Computed values

Q: What does DFT (r2SCAN) give for N on O's site next to N on O's site in hexagonal La2O3 (P-3m1) (remark: N_O–N_O(+4) may not be converged; the host may rearrange around N_O(+2); a level of N_O–N_O may be missing)?
A: The E_bind (isolated defects minus complex) for (N_O–N_O)^4+ formed from N_O^2+ + N_O^2+ is 4.01 eV.

Task: estimate the r2SCAN+rVV10 with HSE06 band edges result for a Br substitutional on S in Ba2P2S6 (barium hexathiodiphosphate(IV)) (P2_1/c, monoclinic) (atomic position 4e: 0.31, 0.53, 0.25).
Answer: ε(+/0) − Ev 2.13 eV, Ec − ε(+/0) 2.17 eV, ε(0/-) − Ev 2.22 eV and Ec − ε(0/-) 2.08 eV

Q: What does DFT (r2SCAN) give for the (001) Cu2ErSi2 surface (I4/mmm, tetragonal) (terminated by a half-occupied layer of Er, with Si beneath)?
A: The workfunction is 3.34 eV.

Task: estimate the r2SCAN+rVV10 with HSE06 band edges result for a Cr substitutional on In in ordered In0.5Al0.5Sb (P-4m2, tetragonal).
Answer: zero-phonon energy for electron capture at a centre of charge 0 0.73 eV, reorganization energy for electron capture by the q = 0 defect 0.10 eV, luminescence band maximum for radiative capture of an electron by the defect with charge 0 0.63 eV and emission FWHM at 300 K for electron capture in charge state 0 0.17 eV

Q: What does hybrid DFT (HSE06) give for Hf on Si's site next to a vacancy of Si in beta-Si3N4 (P63/m) (remark: Hf_Si–v_Si(0) can rearrange into a lower defect; the host may rearrange around Hf_Si–v_Si(0); Hf_Si–v_Si can rearrange into a lower defect; v_Si can rearrange into a lower defect)?
A: The E_bind (isolated defects minus complex) for (Hf_Si–V_Si)^0 formed from Hf_Si^0 + V_Si^0 is 1.82 eV.

Q: What does DFT (r2SCAN) give for the (010) W4TiB6 surface (Cmmm, orthorhombic) (B-terminated, with W, W, B and B beneath)?
A: The half the trace of the surface stress tensor (tensile positive) is 4.6 N/m.

Task: estimate the hybrid DFT (HSE06) result for a F substitutional on S in GaBi3S6 (Cmc2_1, orthorhombic) (site 8b, x/a = 0.16, y/b = 0.03, z/c = 0.29).
Answer: ε(+/-) − Ev 1.66 eV and Ec − ε(+/-) 0.48 eV

Task: estimate the DFT (r2SCAN) result for the dilute limit of Y doping in β-wolfram (remark: it replaces W).
Answer: solution energy referenced to the solute's elemental chemical potential 2.75 eV and volume difference relative to the pure host 7.1 Å³ per solute atom

Task: estimate the hybrid DFT (HSE06) result for a Ga vacancy in Ga4CdAs4S (R3m, rhombohedral) (Wyckoff position 3a (0, 0, 0.6)).
Answer: ε(2-/3-) − Ev 0.92 eV and Ec − ε(2-/3-) 0.32 eV

Q: What does DFT (r2SCAN) give for the (100) surface of Ti2NbBi (P4/mmm) (ending in half a plane of NbBi over 2 Ti)?
A: The workfunction is 4.00 eV.

Q: What does DFT (r2SCAN) give for a random alloy of Co21Ga0.5Hf1.5B6 (Fm-3m)?
A: The mean abs. μ_spin in Co spheres is 1.44 μB, the mean abs. μ_spin in Hf spheres is 0.19 μB and the mean abs. μ_spin in B spheres is 0.09 μB.

Task: estimate the hybrid DFT (HSE06) result for a W substitutional on Hf next to a Sc substitutional on Hf in monoclinic hafnium dioxide.
Answer: total magnetic moment in charge state +2 1 μB, total magnetic moment in charge state +1 0 μB, total magnetic moment in charge state 0 1 μB, total magnetic moment in charge state -1 2 μB and total magnetic moment in charge state -2 3 μB

Q: What does DFT (r2SCAN) give for the (11-20) face of Fe(IO3)3 (ferric iodate) (P6_3, hexagonal) (terminated by a half-occupied layer of Fe, with O beneath)?
A: The shift of the outer Fe atoms toward the vacuum, relative to the slab midplane is -0.87 Å.

Task: estimate the DFT (r2SCAN) result for the (11-21) Sc3O surface (P6_3/mcm, hexagonal) (O-terminated, with Sc beneath and, on the other side, Sc-terminated, with 2 Sc beneath).
Answer: mean surface energy γ 1.31 J m-2 and mean tensile surface stress averaged over in-plane directions 0.6 N/m

Task: estimate the r2SCAN with HSE06 band edges result for a Si substitutional on Ga in Ga2Y4O9 (P2_1/c, monoclinic) (Wyckoff position 4e (0.45, 0.17, 0.12), at the chemical potential limit most favorable to the defect).
Answer: formation energy at the VBM for charge state +1 -3.71 eV

Task: estimate the r2SCAN+rVV10 with HSE06 band edges result for F on Br's site in CsNb4Br11 (Pmma) (site 2f at 0.25 0.5 0.58, in the growth that favours it most).
Answer: formation energy at the VBM for charge state 0 0.67 eV

Task: estimate the hybrid DFT (HSE06) result for the (100) olivine-type Ca2SiSe4 surface (Ca-terminated, with 2 Se beneath, from the bulk band edges).
Answer: ionization potential 3.80 eV

Q: What does DFT (r2SCAN) give for a neutral Zr vacancy in Cr4Zr2Si5 (Ibam, orthorhombic) (Zr-rich)?
A: The unrelaxed formation energy E_f is 3.43 eV and the total magnetic moment change ΔM is 0.1 μB.

Task: estimate the r2SCAN with HSE06 band edges result for Li on Zn's site in Zn2SiO4-III (Pnma) (in the growth that favours it most) (remark: further charges may be stable).
Answer: formation energy at the VBM for charge state 0 1.81 eV and formation energy at the VBM for charge state -1 3.29 eV

Q: What does r2SCAN+U give for a random substitutional alloy of Fe0.25Ni0.75Ta2O6 (P4_2/mnm, tetragonal)?
A: The energy of mixing is 0.5 meV/atom, the Ω (regular solution model) is 0.025 eV per shared site, the ρ_calc is 8.35 g/cm^3 and the relative volume of mixing ΔV_mix/V_Vegard is 0.0 %.

Task: estimate the DFT (r2SCAN) result for the (110) Ru2HfY surface (P4/mmm, tetragonal) (Ru2HfY-terminated, with Ru2HfY beneath).
Answer: shift of the outer Y atoms toward the vacuum, relative to the slab midplane 0.27 Å, shift of the outer Hf atoms toward the vacuum, relative to the slab midplane -0.19 Å and shift of the outer Ru atoms toward the vacuum, relative to the slab midplane -0.12 Å

Task: estimate the r2SCAN+rVV10 with HSE06 band edges result for a C substitutional on Sb in InCdSbTe (R3m, rhombohedral) (defect formation energy minimized over growth conditions).
Answer: formation energy (EF = Eg/2) 2.97 eV

Task: estimate the DFT (r2SCAN) result for the (10-10) Al2EuGe2 surface (P-3m1, trigonal) (terminated by a half-occupied layer of Eu, with AlGe beneath).
Answer: workfunction 2.55 eV

Task: estimate the r2SCAN with HSE06 band edges result for a Mn substitutional on Si in 3C-carborundum (defect formation energy minimized over growth conditions).
Answer: formation energy (EF = Eg/2) 2.08 eV

Q: What does r2SCAN with HSE06 band edges give for the Sr self-interstitial in matlockite-type strontium fluoride chloride (remark: further charges may be stable)?
A: The ε(2+/+) − Ev is 5.75 eV, the Ec − ε(2+/+) is 1.62 eV, the ε(+/0) − Ev is 6.60 eV and the Ec − ε(+/0) is 0.77 eV.

Task: estimate the r2SCAN with HSE06 band edges result for a Mg substitutional on Ga in tetragonal double perovskite GaSr2SbO6 (remark: further charges may be stable).
Answer: zero-phonon energy for electron capture at a centre of charge 0 2.54 eV, reorganization energy for electron capture by the q = 0 defect 0.86 eV, avg. phonon energy (e⁻ capture at q = 0) 55 meV, lower bound to the Huang-Rhys S factor for electron capture at a centre in charge state 0 15.7, classical barrier for nonradiative electron capture in the 0 charge state 0.83 eV and luminescence band maximum for radiative capture of an electron by the defect with charge 0 1.69 eV

Q: What does DFT (r2SCAN) give for the (10-11) VCu3Te3S surface (R3m, rhombohedral) (terminated by a half-occupied layer of Cu, with 2 Te beneath, from the bulk band edges)?
A: The electron affinity χ is 3.55 eV.

Q: What does hybrid DFT (HSE06) give for a Mg substitutional on Sm in TaSmNaKO5 (P4/nmm, tetragonal) (remark: 4f levels left out)?
A: The ε(+/-) − Ev is 1.20 eV and the Ec − ε(+/-) is 3.87 eV.

Q: What does hybrid DFT (HSE06) give for the (001) AgYBaSe3 surface (Cmcm, orthorhombic) (terminated by a half-occupied layer of BaAgSe, with Se beneath, from the bulk band edges)?
A: The electron affinity χ is 2.85 eV.

Q: What does r2SCAN+rVV10 give for PtBaCl5 (C2/c, monoclinic)?
A: The net spin moment is 0.00 μB/atom.

Task: estimate the r2SCAN with HSE06 band edges result for a Mo-on-In antisite in Mo2InBi3O12 (C2/c, monoclinic).
Answer: zero-phonon line energy E_ZPL for capture of a hole by the defect with charge +2 2.40 eV, lattice relaxation energy for hole capture by the +2 charge state 1.11 eV, mean phonon energy ħω for hole capture at q = +2 58 meV, classical activation energy for non-radiative capture of a hole by the defect with charge +2 0.37 eV, vertical emission energy for radiative hole capture by the +2 state 1.29 eV and PL FWHM (300 K, hole capture, initial charge +2) 0.67 eV

Q: What does r2SCAN with HSE06 band edges give for a Zr substitutional on In in In2S3 (indium sulphide) (I4_1/amd, tetragonal) (lattice site 16h, frac. coords 0 0.02 0.67, in the growth limit where the defect forms most readily) (remark: further charges may be stable)?
A: The formation energy (EF = Eg/2) is -0.26 eV.